First-principles data

We ran transition-state theory on rev-vdW-DF2//r2SCAN+rVV10 on the reaction O-H* + GeH4 → O-GeH3* + H2 (first ligand exchange) on α-cristobalite SiO₂(101) slab with 4.9 single Si–OH groups per square nanometer of surface (1.63 nm² supercell) (remark: r2SCAN+rVV10 missed its lab check on barriers) and found that its log10 surface reaction rate constant (s⁻¹, from the adsorbed state, 300 °C) is -4.2.

We ran rev-vdW-DF2 on an ordered monolayer of the carboxylic acid C11H5F17O2 (R-COOH → RCOO* + H*, R = 1H,1H,2H,2H-perfluorodecyl, H* on a surface anion) on bare tetragonal SrTiO3(001), SrO-ended (remark: not checked against measurements; a small difference, which magnifies errors) and found that its grafting energy per additional molecule between grafting densities of 1.65 and 2.20 nm⁻² (negative = favourable) is -2.4 eV and its grafting energy per additional molecule between grafting densities of 2.20 and 3.30 nm⁻² (negative = favourable) is -2.4 eV.

When the Zr(In)-Zn(In) associate in bixbyite In₂O₃ (space group Ia-3) (lowest-energy configuration for each charge state) is calculated with DD-r2SCAN (remark: not checked against measurements), the lowest eigenvalue of the elastic dipole tensor in charge state 0 (positive for lattice expansion) is -5.9 eV, the P2 (q = 0), elastic dipole tensor eigenvalue with P1 ≤ P2 ≤ P3 (positive for expansion) is -4.6 eV and the largest principal value of the elastic dipole tensor in charge state 0 (positive for lattice expansion) is -4.3 eV.

When the band of the symmetric Mo-Cl stretch of Cl bonded to two Mo (one mode per cell) at the reacting site after the step MoCl5 → MoCl4* + Cl* on Mo(110) (clean) (cell area 1.1 nm²) is calculated with r2SCAN+rVV10 (remark: the product may have lower forms), the mean length of the bonds involved in the stretch is 2.441 Å and the axial component of the bond's Cartesian interatomic force constant is 5.9 eV/Å².

When the CH₃CH(CH₃)OH* → CH₃CH(CH₃)O* + H* step on an Rh(111) slab with 2.5 Me-amd per nm² already adsorbed (1.57 nm² cell, Me-amd: N,N'-dimethylacetamidinate) is calculated with RPBE//rev-vdW-DF2 (remark: any barrier to entering the layer is left out), the energy of the activated complex relative to the reactant in the gas phase is 1.63 eV.

When an ordered monolayer of the sulfonic acid C4H10O3S (R-SO3H → RSO3* + H*, R = butyl, H* on a surface anion) on clean GaN(10-10) surface is calculated with BEEF-vdW on rev-vdW-DF2 geometries (remark: not checked against measurements; a small difference, which magnifies errors), the grafting energy per additional molecule between grafting densities of 2.43 and 3.04 nm⁻² (negative = favourable) is -4.1 eV and the grafting energy per additional molecule between grafting densities of 3.04 and 4.06 nm⁻² (negative = favourable) is -2.5 eV.

We ran r2SCAN+rVV10 on the reaction Si-N + H2 → Si-H + H-N of one molecule with one Si-N bond in amorphous Hf2Si2O5N2 (at one 1.68 Å bond picked as typical, with the attacked Si bonded to 2 O and 2 N, and the leaving N to 2 Si and 1 Hf at angles of 126° and 134° to the bond, at the transition state) (remark: a learned potential made the glass; the attacked bond doesn't fully break; a higher saddle may lie on the way) and found that its imaginary frequency ωi of the unstable mode in an otherwise rigid glass is 862 1/cm, its distance of the departing nitrogen atom from the attacked silicon atom is 1.82 Å, its distance of the molecule's attacking hydrogen atom from the attacked silicon atom is 1.62 Å, its d(H_attacking–H_transferred) is 1.17 Å and its distance d(N–H) between the leaving and transferred atoms is 1.19 Å.

We ran ωB97X-D3(BJ) on the SnCl₂ + PH₃ → Sn(PH₂)Cl + HCl protolysis transition state in the gas phase (via the spin-singlet route) and found that its modulus of the imaginary frequency ω‡ is 676 1/cm and its q_Hirshfeld (first reactant fragment) is -0.07 e.

We ran PBEsol on HSE06 geometries on the V(O)-F(O) associate in cubic Y₂O₃ (charge 0, spin 1/2, about C1 symmetry, nucleus: F with 4 Y at 2.33 to 2.58 Å, part of the defect, 2.58 Å from the atom with the most spin) (remark: in a test radical the isotropic part was over 25% off the all-electron value) and found that its isotropic ¹⁹F hyperfine coupling constant is 41.3 MHz and its ¹⁹F axial hyperfine parameter (A∥ − a_iso)/2 is 9.25 MHz.

When a dangling bond on a Ge atom back-bonded to two Ge and one Si, near the interface between SiO₂ and unstrained Si₀.₂₅Ge₀.₇₅(001) (0.5 Å into the Si0.25Ge0.75 from interface 2, total charge 0, reaction: Ge• + NH3 → Ge-NH2 + H) is calculated with r2SCAN+rVV10 (remark: one path at one site in one model; the bonds that change differ from those named; the released atom ends up bonded, not free; the reactants have a lower arrangement; not checked against measurements), the forward barrier height is 0.98 eV and the ΔE_rxn is 0.58 eV.

When Mg_Al at the Σ11 (113)[1-10] symmetric tilt boundary in L1_2-ordered Al₃Sc (solute swapped for an Al atom 3.8 Å from the plane of the boundary, one per 1.11 nm² of boundary area) is calculated with r²SCAN (remark: not checked against measurements), the impurity segregation energy with respect to a substitutional lattice site in bulk Al₃Sc (negative if bound) is 0.01 eV.

We ran ωB97X-D3(BJ) on the product-side complex of the vapor-phase ligand exchange WCl₆ + Al(N(CH₃)₂)3 → W(N(CH₃)₂)Cl₅ + Al(N(CH₃)₂)2Cl (singlet spin state) and found that its d(W–Cl) for the bond broken by the reaction is 4.29 Å, its Mayer bond order (MBO) of the W–Cl bond cleaved during the reaction is 0.00, its d(Al–N) for the bond broken by the reaction is 3.89 Å, its Mayer bond order (MBO) of the Al–N bond cleaved during the reaction is 0.00, its W-N internuclear distance for the bond formed in going from reactants to products is 1.89 Å and its Mayer bond order (MBO) of the W–N bond created during the reaction is 1.41.

We ran HSE on H interstitial near the interfaces of HfO₂ on SiO₂ on Si(110) (3.4 Å into Si from interface 1, upper Si(110)/SiO₂ interface, 2 Si bonds at q = +1, 1 Si bonds at q = -1) (remark: one site in one model; a metastable level; this method missed its lab check) and found that its ε(+1/0) − E_VBM, Si is 0.89 eV, its thermodynamic transition level (+1/0), energy below the conduction band minimum of Si is 0.24 eV, its trap energy ET − EV for the +1/0 transition, with respect to the a-SiO₂ valence band is 4.43 eV, its thermodynamic transition level (+1/0), energy below the conduction band minimum of amorphous SiO₂ is 3.04 eV, its trap energy ET − EV for the +1/0 transition, with respect to the a-HfO₂ valence band is 3.75 eV and its thermodynamic transition level (+1/0), energy below the conduction band minimum of amorphous HfO₂ is 1.81 eV.

We ran r2SCAN molecular dynamics on the recoil ejection of AlF from the surface of amorphous Al₂O₃ with fluorine, reconstructed (1.11 nm² cell, 0 K, one simulation of a 18.28 eV kick along the outward normal to the whole AlF unit, which is anchored by 3 Al-O bonds and whose Al sits 1.40 Å below the top atom) (remark: a learned potential made the glass) and found that its pull-back force on AlF at 6.18 fs is 5.27 eV/Å, its pull-back force on AlF at 12.52 fs is 6.96 eV/Å, its pull-back force on AlF at 19.33 fs is 6.89 eV/Å, its pull-back force on AlF at 28.59 fs is 4.74 eV/Å, its pull-back force on AlF at 38.4 fs is 2.55 eV/Å and its pull-back force on AlF at 49.38 fs is 2.31 eV/Å.

We ran HISS on F interstitial near the amorphous HfO₂/amorphous In₃GaZn₂O₈ interface (0.6 Å deep in the amorphous HfO₂ measured from interface #2, number of Hf bonds 1 for charge +1 e and 2 for charge -1 e) (remark: one site in one model; includes a wider rearrangement of the stack; involves a charge at which the stack's own anions bond to each other; not converged with the cell's size; the same calculation in HSE06 missed its lab check) and found that its trap energy ET − EV for the +1/-1 transition, with respect to the a-In₃GaZn₂O₈ valence band is 1.81 eV.

We ran r²SCAN on Ni on Mg's site in MgO (space group Fm-3m) (in its lowest form at each charge) (remark: not checked against measurements) and found that its E(+/0) - E_VBM is 0.72 eV, its dε(+1/0)/dP, referenced to the VBM is 6 meV/GPa and its rate of change with pressure of EC − ET for the (+1/0) level is 55 meV/GPa.